Simulation summary

- rhombohedral MgSiN2 (R-3m, #166), (11-20) face, 7.1 Å film: r²SCAN E_vac − E_CBM 2.51 eV